Calculated properties

monoclinic ordered Mg$_{0.5}$Zn$_{0.25}$Cd$_{0.25}$S$_{0.25}$Se$_{0.75}$ (space group Cm), 2:2 superlattice; PET-OMAD-S (machine-learned potential); volume: 24.7 Å³ per atom
Mg2Hg4S4TeSe (space group Cm); hybrid DFT (HSE06); formation energy: -0.60 eV per atom